Interstitial Br in Ni (Fm-3m) (ferromagnetic, most stable site, Br next to 6 Ni, host Ni displaced off the lattice sites) was studied in RPBE, where its energy quantum of the softest of the three localised bromine vibrations with the host held fixed equals 26 meV, its intermediate ħω of the three localized Br modes in a rigid host lattice equals 26 meV and its highest of the three localised-mode energies of bromine (frozen host) equals 32 meV.